- polar orthorhombic (Pca21) ZrO2 with Ga on 6.25% of the cation sites and compensating vacancies on 1.56% of the O sites, (001) film at +2% biaxial strain, one quasi-random Zr30Ga2O63 cell, lowest unconstrained path found for polarization reversal in 32 formula units: HSE06 on r²SCAN+rVV10 geometries (remark: not checked against measurements) polarization switching barrier 51.4 meV per formula unit
- Ba/Mo co-substituted Pca2₁ HfO2 (Ba on 3.12% of cation sites, Mo on 3.12% of cation sites), no applied stress, one quasirandom Hf30BaMoO64 supercell, lowest-energy route found for polarity inversion of 32 f.u., path unconstrained: HSE06 on r²SCAN+rVV10 geometries (remark: not checked against measurements) polarization switching barrier 27.7 meV per formula unit
- Mg/Mo co-substituted Pca2₁ HfO2 (Mg on 6.25% of cation sites, Mo on 6.25% of cation sites), 0 GPa, one Hf28Mg2Mo2O64 quasirandom supercell, spatially uniform +P to −P switching, tetragonal pathway: HSE06 on r²SCAN+rVV10 geometries (remark: not checked against measurements; the tetragonal structure is distorted) polarization switching barrier 39.4 meV per formula unit
- wurtzite AlN with Be on 8.33% of the cation sites and Ge on 8.33% of the cation sites, stress-free, one quasi-random Al40Be4Ge4N48 cell, lowest unconstrained path found for polarization reversal in 48 formula units: r²SCAN+rVV10 (remark: not checked against measurements) polarization switching barrier 85.1 meV per formula unit
- o-ZrO2 (Pca2₁, polar), (011) film, ε_biax = -2%, homogeneous ferroelectric switching, layer-swapping path (polar to spacer, spacer to polar): DFT-PBEsol (remark: not checked against measurements) polarization switching barrier 34.0 meV per formula unit, spontaneous polarisation along c, taken as half the switched charge 58.4 μC cm⁻²
- wurtzite GaN with Be on 8.33% of the cation sites and Hf on 8.33% of the cation sites, stress-free, one quasi-random Ga40Be4Hf4N48 cell, uniform polarization reversal through the layered hexagonal structure: DFT-PBEsol (remark: not checked against measurements) polarization switching barrier 348.2 meV per formula unit, end-point energy difference of the switching path (final minus initial) at fixed dopant arrangement -5.1 meV per formula unit, spontaneous polarisation along c, taken as half the switched charge 129.9 μC cm⁻²
- polar o-Hf0.5Zr0.5O2 with 6.25% of the cations replaced by Mg and 3.12% of the O sites left vacant as compensation, (001) thin film, in-plane biaxial strain +2%, one Hf15Zr15Mg2O62 quasirandom supercell, homogeneous ferroelectric switching along the polar/spacer layer-exchange path: DFT (LDA) (remark: not checked against measurements) polarization switching barrier 42.4 meV per formula unit, end-point energy difference of the switching path (final minus initial) at fixed dopant arrangement 30.9 meV per formula unit, spontaneous polarisation along c, taken as half the switched charge 43.8 μC cm⁻²
- Ba/Ta co-substituted Pca2₁ Hf0.5Zr0.5O2 (Ba on 3.12% of cation sites, Ta on 6.25% of cation sites), 0 GPa, one Zr15Hf14Ta2BaO64 quasirandom supercell, spatially uniform +P to −P switching, tetragonal pathway: DFT-PBEsol (remark: not checked against measurements) polarization switching barrier 50.5 meV per formula unit, end-point energy difference of the switching path (final minus initial) at fixed dopant arrangement -7.2 meV per formula unit, spontaneous polarisation along c, taken as half the switched charge 54.4 μC cm⁻²